PtAg6Au8 (R-3) / r2SCAN / mean Bader charge on platinum atoms -0.31 e / mean Bader charge on silver atoms 0.21 e / mean Bader charge on gold atoms -0.12 e
Li₃CoMnO₅ (C2/m) / r2SCAN+U / nearest-neighbour Mn–O distance 1.89 Å / nearest-neighbour Co–O distance 1.90 Å / nearest-neighbour Li–O distance 1.98 Å
Y2Pt9Ge (P4/mmm) / r2SCAN / bare intraband plasma frequency ħω_p 3.28 eV / lowest bare plasma energy over all polarisations 2.79 eV / energy of the lowest plasmon mode 13.00 eV / αs (opaque sample) 43 % / visible light transmittance of a 10 nm film 15 % / width of the energy range where the principal components of Re ε differ in sign 0.00 eV
Sc₃Co₈Sn (P3m1) / r2SCAN / mean Bader atomic volume of scandium 10.5 Å^3 / mean Bader atomic volume of cobalt 14.3 Å^3 / mean Bader atomic volume of tin 19.6 Å^3